First-principles data

With r²SCAN+D3(BJ), we obtain for V2Se3SN6Cl4 in P1 an enthalpy of mixing ΔH_mix from the P-1 end members VS2N3Cl2 and VSe2N3Cl2 of -8.029 meV atom⁻¹.